Computed values

| Crystal | System | Method | Remark | Surface reaction energy ΔE, each adsorbate in its own cell [eV] |
|---|---|---|---|---|
| reaction Ru(cod)* → Ru* + cod* on Ru(0001) | cod: 1,5-cyclooctadiene | RPBE//rev-vdW-DF2 | this method puts whole depositions too far uphill | 0.63 |